Simulation summary

Calculations on trigonal BaCuMnF6 (P-31c, #163) with PBE+U yield a net spin moment of 0.44 Bohr magnetons per atom.

With PBE+U, we obtain for pyrophanite (MnTiO3) (R-3) (-4.5% biaxial strain in the (0001) plane, other dimensions held) a net spin moment of 0.00 Bohr magnetons per atom.

Calculations on trigonal Sn3C3Si2 (P3m1, #156) with DFT (PBE) yield a mass density of 5.592 g/cm³, a mean nearest-neighbour distance of 2.078 Å, a unit-cell parameter a of 3.220 Å, a c-axis length of 14.83 Å and an average nearest-neighbor distance at the 4-coordinate C site of 1.943 Å.

Calculations on CaSi2 (I4/mmm) with DFT (PBEsol) (remark: doubtful) yield a basal-plane Drude plasma energy ħω_p of 8.490 eV.

With DFT (LDA), we obtain for Si3Sn (P-4m2) (+0.8% biaxial strain in the (001) plane) a minimum optical phonon frequency ω_min at the Γ point (imaginary modes negative) of 91.72 cm⁻¹.

With DFT (PBEsol), we obtain for tetragonal SbCoO3 (P4mm, #99) (at 6 GPa) an average volume per atom of 10.4 Å3/atom.

Calculations on trigonal TiMoN2 (P-3m1, #164) (at 15 GPa) with revPBE yield a mean density of states in a window of roughly ±0.2 eV centred on EF of 0.251 states/eV per atom.

Calculations on B1 aluminum nitride (-2% biaxial strain in the (111) plane) with MEAM (force field) yield a strain-induced change in total energy of 16.29 meV per atom and an average of the two in-plane principal stresses (tension taken as positive) of -16.06 GPa.

With PET-MAD-S 1.6 (machine-learned potential), we obtain for Mg2Pb3S4Se (Imm2) (remark: without LO-TO splitting) a highest-frequency Γ mode without LO–TO splitting of 306 cm⁻¹.

With hybrid DFT (HSE06), we obtain for trigonal SnGe2Te3 (P-3m1, #164) a theoretical bandgap energy of 0.28 eV.

With DFT (r2SCAN), we obtain for orthorhombic Al4TeSeS2 (Fmm2, #42) a mean density of states in a window of roughly ±0.2 eV centred on EF of 0.074 states/eV per atom.

Calculations on trigonal ordered Ge1.5Si1.5N4 (P31c, #159) with MS2 yield a directional harmonic mean hole mass ⟨1/mh*⟩⁻¹ of 1.390 m_0.

Calculations on monoclinic Sc3InAl2N6 (C2, #5) (-3% uniaxial strain along [001]) with DFT (r2SCAN) yield a directional harmonic mean hole mass ⟨1/mh*⟩⁻¹ of 0.530 m_0, a strain-induced change in total energy of 12.51 meV per atom and a σ_uniaxial (tensile > 0) of -12.64 GPa.

With GW (G0W0 from PBE), we obtain for cubic ZrO2 (Fm-3m) (at 9 GPa) a theoretical bandgap energy of 4.83 eV. Experiment gives ZrO2 (cubic fluorite, Fm-3m) at ambient pressure a band gap of 5.8 eV (indirect).

Calculations on CuAu-ordered GaAs0.5P0.5 with DFT (PBEsol) yield a conduction-band effective mass of 0.07 m_0.

With DFT (PBE), we obtain for trigonal AuCu5I6 (P3m1, #156) (-1% biaxial strain in the (11-20) plane) a theoretical lowest direct bandgap of 1.292 eV.